Al₂BP₃ (P3m1)
functional: TASK
calculated electronic band gap: 1.81 eV

BaYCuS₃ (barium yttrium copper sulfide) (Cmcm), shear strain of +3.38% between the [001] and [010] directions
functional: HSE06
calculated electronic band gap: 2.15 eV

Nb₄Ir₄Ga₂BiSb (I4̄)
functional: r2SCAN
remark: without LO-TO splitting
highest Γ-point phonon frequency: 254 cm⁻¹

PuCl₃ (plutonium chloride) (P6₃/m)
functional: WC
remark: doubtful
calculated electronic band gap: 0.00 eV